Simulation summary

Calculations on Ba2NCl [R-3m] with RPA@r2SCAN yield an E_form of -1.55 eV/atom.
Calculations on Ca3AsBrCl2 [P4/mmm] with DFT-r2SCAN yield an E_form of -2.25 eV/atom.
With r2SCAN+D3(BJ)-ATM+SOC, we obtain for BaLaZn2Si2 [P-3m1] an E_form of -0.60 eV/atom.
Calculations on Hf3Si3N8 [R-3m] with optB88-vdW yield an E_form of -1.33 eV/atom.
Calculations on Heusler HfPd2Sn with WC yield an E_form of -0.74 eV/atom.
Calculations on AgZnSbO4 [I-4] with DFT-r2SCAN yield an E_form of -1.08 eV/atom.
Calculations on Sc6GaN7 [R-3] with PET-OMat-S (machine-learned potential) yield an E_form of -1.67 eV/atom.
With r2SCAN-L, we obtain for CaLaPd2As2 [P-3m1] an E_form of -1.17 eV/atom.
Calculations on CdZnTe2 [P3m1] with PBEsol+D3(BJ) yield an E_form of -0.27 eV/atom.
With DFT-HSE06, we obtain for half-Heusler TiNiSb an E_form of -0.60 eV/atom.
With DFT-r2SCAN, we obtain for Mg4CoNiO6 [C2/m] an E_form of -2.35 eV/atom.
Calculations on ZnPt2Si2 [C2/m] with r2SCAN-L (remark: doubtful: it includes the strain energy of another functional's geometry) yield an E_form of -0.44 eV/atom.
Calculations on Pd3InSnBi [R3] with DFT-PBEsol yield an E_form of -0.32 eV/atom.
With DFT-r2SCAN, we obtain for SiN [Pnnm] an E_form of -0.98 eV/atom.
With DFT-HSE06, we obtain for InGa2Al3As4BiSb [Cm] an E_form of -0.34 eV/atom.
Calculations on Au2HgPbTe4 [I-42m] with DFT-PBEsol yield an E_form of -0.03 eV/atom.
Calculations on Ti2Nb2SeS [Imma] with rev-vdW-DF2 (remark: doubtful: it includes the strain energy of another functional's geometry) yield an E_form of -0.88 eV/atom.
Calculations on GeSi4C5 [Cm] with PET-OMat-S (machine-learned potential) yield an E_form of 0.60 eV/atom.
Calculations on Ba2ZrSnO6 [I4/m] with vdW-DF-cx yield an E_form of -3.06 eV/atom.
With DFT-PBEsol, we obtain for BaYF5 [P4/mmm] an E_form of -4.05 eV/atom.
Calculations on HfTiSe2Te2 [P-3m1] with r2SCAN+rVV10 yield an E_form of -1.09 eV/atom.
With DFT (LDA), we obtain for GaAl2BAs4 [Pm] an E_form of -0.21 eV/atom.
With DFT-r2SCAN, we obtain for HfGaZn [Imma] an E_form of -0.41 eV/atom.
Calculations on Sn3Ge3S3Te2Se [Cm] with LAK (remark: doubtful: it includes the strain energy of another functional's geometry) yield an E_form of -0.18 eV/atom.
Calculations on Al2SnTe [I-42d] with DFT (LDA) (remark: doubtful: it includes the strain energy of another functional's geometry) yield an E_form of -0.08 eV/atom.
Calculations on ZrTi2Pd3Si3 [P3m1] with DFT-HSE06 yield an E_form of -0.82 eV/atom.
Calculations on ZrV2S2Se4 [C2/m] with r2SCAN+rVV10 yield an E_form of -1.13 eV/atom.
With SCAN+rVV10, we obtain for Al4NP3 [Amm2] (remark: doubtful: it includes the strain energy of another functional's geometry) an E_form of -0.75 eV/atom.
With DFT-HSE06, we obtain for MgLu2CoO6 [R-3] an E_form of -2.63 eV/atom.
Calculations on Be2SnGeP4 [I-4] with DFT-r2SCAN yield an E_form of -0.31 eV/atom.
Calculations on Y4GaN5 [C2/m] with PET-OMat-S (machine-learned potential) yield an E_form of -1.36 eV/atom.
With SevenNet-0 (machine-learned potential), we obtain for CsLaS2O8 [P-3m1] an E_form of -2.15 eV/atom.